Calculated properties

Formula	Space group	Theory	Result
tetragonal Sc5RuIr4	P4/mmm	DFT (r2SCAN)	states at the Fermi level per eV per atom of its element (Sc 3d) 0.14; states at the Fermi level per eV per atom of its element (Ru 4d) 0.19; states at the Fermi level per eV per atom of its element (Ir 5d) 0.11
rhombohedral Sc2Ru3Ga	R-3m	DFT (r2SCAN)	states at the Fermi level per eV per atom of its element (Sc 3d) 0.51; states at the Fermi level per eV per atom of its element (Ru 4d) 0.61; states at the Fermi level per eV per atom of its element (Ga 4s) 0.061; states at the Fermi level per eV per atom of its element (Ga 4p) 0.27
hexagonal SmPdZn	P-62m	DFT (r2SCAN)	states at the Fermi level per eV per atom of its element (Sm 5d) 1.06; states at the Fermi level per eV per atom of its element (Pd 4d) 0.16; states at the Fermi level per eV per atom of its element (Zn 3d) 0.007
monoclinic CoRh5	P2/m	DFT (r2SCAN)	states at the Fermi level per eV per atom of its element (Co 3d) 1.14; states at the Fermi level per eV per atom of its element (Rh 4d) 1.03
orthorhombic LaAu5Si2	Immm	DFT (r2SCAN)	states at the Fermi level per eV per atom of its element (La 5d) 0.58; states at the Fermi level per eV per atom of its element (La 4f) 0.091; states at the Fermi level per eV per atom of its element (Au 5d) 0.091; states at the Fermi level per eV per atom of its element (Si 3p) 0.35
orthorhombic CuCrTiS4	Ima2	DFT (r2SCAN)	states at the Fermi level per eV per atom of its element (Cu 3d) 0.029; states at the Fermi level per eV per atom of its element (Cr 3d) 0.006; states at the Fermi level per eV per atom of its element (Ti 3d) 0.075; states at the Fermi level per eV per atom of its element (S 3p) 0.019
tetragonal LaRhIrGa2	I-4m2	DFT (r2SCAN)	states at the Fermi level per eV per atom of its element (La 5d) 0.68; states at the Fermi level per eV per atom of its element (La 4f) 0.073; states at the Fermi level per eV per atom of its element (Rh 4d) 0.22; states at the Fermi level per eV per atom of its element (Ir 5d) 0.27; states at the Fermi level per eV per atom of its element (Ga 4s) 0.049; states at the Fermi level per eV per atom of its element (Ga 4p) 0.31
rhombohedral Nb3CrFe8	R3m	DFT (r2SCAN)	states at the Fermi level per eV per atom of its element (Nb 4d) 0.89; states at the Fermi level per eV per atom of its element (Cr 3d) 0.47; states at the Fermi level per eV per atom of its element (Fe 3d) 0.46
monoclinic Sr3Zn2Bi4	C2/m	r2SCAN+rVV10	states at the Fermi level per eV per atom of its element (Sr 4d) 0.25; states at the Fermi level per eV per atom of its element (Zn 3d) 0.009; states at the Fermi level per eV per atom of its element (Bi 6s) 0.032; states at the Fermi level per eV per atom of its element (Bi 6p) 0.68
HfTiSn	P63/mmc	DFT (r2SCAN)	states at the Fermi level per eV per atom of its element (Hf 5d) 0.26; states at the Fermi level per eV per atom of its element (Ti 3d) 0.31; states at the Fermi level per eV per atom of its element (Sn 5s) 0.005; states at the Fermi level per eV per atom of its element (Sn 5p) 0.033
Sr2MnIr4Ge3	P-4m2	DFT (r2SCAN)	states at the Fermi level per eV per atom of its element (Sr 4d) 0.27; states at the Fermi level per eV per atom of its element (Mn 3d) 0.20; states at the Fermi level per eV per atom of its element (Ir 5d) 0.33; states at the Fermi level per eV per atom of its element (Ge 4s) 0.056; states at the Fermi level per eV per atom of its element (Ge 4p) 0.26
AgInMo2O8	C2	DFT (r2SCAN)	states at the Fermi level per eV per atom of its element (Ag 4d) 0.42; states at the Fermi level per eV per atom of its element (In 5s) 0.082; states at the Fermi level per eV per atom of its element (In 5p) 0.015; states at the Fermi level per eV per atom of its element (Mo 4d) 0.21; states at the Fermi level per eV per atom of its element (O 2p) 0.049
monoclinic ScHfSe3	C2/m	DFT (r2SCAN)	states at the Fermi level per eV per atom of its element (Sc 3d) 0.63; states at the Fermi level per eV per atom of its element (Hf 5d) 0.81; states at the Fermi level per eV per atom of its element (Se 4p) 0.079
SrMg2Ag	Cmcm	DFT (r2SCAN)	states at the Fermi level per eV per atom of its element (Sr 4d) 0.82; states at the Fermi level per eV per atom of its element (Ag 4d) 0.026
orthorhombic Ho3Pd4Ge4	Immm	DFT (r2SCAN)	states at the Fermi level per eV per atom of its element (Ho 5d) 0.65; states at the Fermi level per eV per atom of its element (Pd 4d) 0.42; states at the Fermi level per eV per atom of its element (Ge 4s) 0.023; states at the Fermi level per eV per atom of its element (Ge 4p) 0.55
hexagonal CaRh6Sn3Si	P-6m2	DFT (r2SCAN)	states at the Fermi level per eV per atom of its element (Ca 3d) 0.20; states at the Fermi level per eV per atom of its element (Rh 4d) 0.73; states at the Fermi level per eV per atom of its element (Sn 5s) 0.033; states at the Fermi level per eV per atom of its element (Sn 5p) 0.19; states at the Fermi level per eV per atom of its element (Si 3p) 0.12
Ca2Cu4As3P	P-4m2	DFT (r2SCAN)	states at the Fermi level per eV per atom of its element (Ca 3d) 0.15; states at the Fermi level per eV per atom of its element (Cu 3d) 0.19; states at the Fermi level per eV per atom of its element (As 4s) 0.021; states at the Fermi level per eV per atom of its element (As 4p) 0.48; states at the Fermi level per eV per atom of its element (P 3p) 0.40
Sc3ZrGa12	P4/mmm	DFT (r2SCAN)	states at the Fermi level per eV per atom of its element (Sc 3d) 0.47; states at the Fermi level per eV per atom of its element (Zr 4d) 0.53; states at the Fermi level per eV per atom of its element (Ga 4s) 0.11; states at the Fermi level per eV per atom of its element (Ga 4p) 0.21
orthorhombic BaSr2Pd	Pnna	DFT (r2SCAN)	states at the Fermi level per eV per atom of its element (Ba 5d) 0.53; states at the Fermi level per eV per atom of its element (Sr 4d) 0.38; states at the Fermi level per eV per atom of its element (Pd 4d) 0.026
hexagonal TbPtP	P-6m2	DFT (r2SCAN)	states at the Fermi level per eV per atom of its element (Tb 5d) 0.57; states at the Fermi level per eV per atom of its element (Pt 5d) 0.18; states at the Fermi level per eV per atom of its element (P 3p) 0.19
Pd2ZrSb	P63/mmc	DFT (r2SCAN)	states at the Fermi level per eV per atom of its element (Pd 4d) 0.32; states at the Fermi level per eV per atom of its element (Zr 4d) 1.06; states at the Fermi level per eV per atom of its element (Sb 5s) 0.030; states at the Fermi level per eV per atom of its element (Sb 5p) 0.44
tetragonal BaCoZnGa2	P4/mmm	DFT (r2SCAN)	states at the Fermi level per eV per atom of its element (Ba 5d) 0.58; states at the Fermi level per eV per atom of its element (Co 3d) 0.40; states at the Fermi level per eV per atom of its element (Zn 3d) 0.006; states at the Fermi level per eV per atom of its element (Ga 4s) 0.008; states at the Fermi level per eV per atom of its element (Ga 4p) 0.20
ZrPd5	Cmmm	DFT (r2SCAN)	states at the Fermi level per eV per atom of its element (Zr 4d) 0.33; states at the Fermi level per eV per atom of its element (Pd 4d) 0.18
orthorhombic SrRhCu3	Cmcm	DFT (r2SCAN)	states at the Fermi level per eV per atom of its element (Sr 4d) 0.40; states at the Fermi level per eV per atom of its element (Rh 4d) 0.73; states at the Fermi level per eV per atom of its element (Cu 3d) 0.11